Q: What does RPBE give for Pd at the fcc Cu Σ17(410)[001] symmetric tilt grain boundary (one solute atom per 0.79 nm²) (remark: the same calculation in r2SCAN missed its lab check)?
A: The segregation energy at the most stable site, relative to a substitutional site in bulk Cu (negative = favorable segregation) is -0.37 eV.